Calculated properties

With r²SCAN on HSE06 geometries, we obtain for fluorine at the carbon position adjacent to aluminum at the silicon position in 4H-silicon carbide [P63mc] (4H polytype, charge +1, spin 1/2, on the hexagonal site of Si and the quasi-cubic site of C, about Cs symmetry, nucleus: Si with 4 C at 1.87 to 1.91 Å, 2.89 Å from the atom with the most spin, mean of 2 alike) (remark: this charge is never the stable one; the isotropic part lacks core polarization) a ²⁹Si isotropic hyperfine coupling constant of -27.6 MHz and a b(²⁹Si) (A∥ = a + 2b) of -1.29 MHz.

Calculations on chromium in an interstitial position adjacent to a substitutional zinc impurity in c-silicon (charge -1, spin 5/2, about C3v symmetry, nucleus: Si with 4 Si at 2.36 to 2.41 Å and 1 Cr at 2.77 Å, 2.77 Å from the atom with the most spin, mean of 3 alike) with PBEsol on HSE06 geometries (remark: the isotropic part lacks core polarization) yield a ²⁹Si isotropic hyperfine coupling constant of 1.95 MHz and a b(²⁹Si) (A∥ = a + 2b) of -1.37 MHz.

Calculations on zirconium at the silicon position adjacent to boron at the silicon position in α-quartz silicon dioxide [P3221] (charge 0, spin 1/2, about C1 symmetry, nucleus: Si with 4 O at 1.60 to 1.64 Å, 3.01 Å from the atom with the most spin) with PBEsol on HSE06 geometries (remark: the isotropic part lacks core polarization) yield a ²⁹Si isotropic hyperfine coupling constant of 10.0 MHz and a b(²⁹Si) (A∥ = a + 2b) of -0.79 MHz.

With HSE06 hybrid DFT, we obtain for mercury at the silicon position in beta-silicon nitride [P63/m] (charge +1, spin 3/2, about C1 symmetry, nucleus: Si with 4 N at 1.71 to 1.74 Å, 3.66 Å from the atom with the most spin) (remark: the ground state is unsure; the isotropic part lacks core polarization) a ²⁹Si isotropic hyperfine coupling constant of 8.94 MHz and a b(²⁹Si) (A∥ = a + 2b) of 0.16 MHz.

With PBEsol on HSE06 geometries, we obtain for boron at the silicon position adjacent to aluminum at the silicon position in sinoite (disilicon dinitride oxide) (charge 0, spin 1, about C1 symmetry, nucleus: Si with 1 O at 1.60 Å and 3 N at 1.70 to 1.81 Å, 4.29 Å from the atom with the most spin) (remark: the isotropic part lacks core polarization) a ²⁹Si isotropic hyperfine coupling constant of 9.38 MHz and a b(²⁹Si) (A∥ = a + 2b) of 0.20 MHz.

Calculations on Y on Hf's site next to Y on Hf's site in HfSiO4 [I41/amd] (charge 0, spin 1, about C2h symmetry, nucleus: Si with 4 O at 1.59 to 1.68 Å, 1.68 Å from the atom with the most spin, mean of 2 alike) with r²SCAN on HSE06 geometries (remark: the isotropic part lacks core polarization) yield a ²⁹Si isotropic hyperfine coupling constant of 13.6 MHz and a b(²⁹Si) (A∥ = a + 2b) of -0.42 MHz.